[DFT-PBEsol] ScIn2GaAl2N6 [Cm]: E_f = -0.85 eV per atom